Simulation summary

compound	space group	theory	remark	result
Cl4 Lu1 O4 Yb3	Pm, No. 6	HSE06+D3(BJ)	4f levels left out	calculated energy gap 6.0 eV
C1 Ge11	C2, No. 5	DFT (r2SCAN)	-	calculated max. energy gap near EF 0.319 eV; calculated HOMO-LUMO energy gap ΔEHL 0.319 eV